Simulation summary

low-density amorphous InGaZnO₄ (4.75 g/cm³), O atom (bonded to 2 In and 1 Zn; 3.36 Å from the defect) at an O vacancy (charge 0; the missing O was bonded to 2 In and 1 Ga; nearest metals In at 1.7 Å, Ga at 1.7 Å, In at 1.8 Å, Zn at 3.4 Å and In at 3.8 Å)
functional: DFT-r2SCAN
remark: not checked against measurements; a learned potential made the glass; with the core hole its sign may differ
initial-state O 1s binding energy relative to the average for oxygen in the defect-free film: -0.44 eV
initial-state contribution to the O 1s binding energy shift, referenced to the same atom with no defect present: -0.07 eV